Computed values

We ran r²SCAN+U on Tl2CuZnF6 (I4/mmm) and found that its nearest neighbours (Cu–F) is 1.93 Å, its nearest neighbours (Zn–F) is 1.95 Å and its nearest neighbours (Tl–F) is 2.86 Å.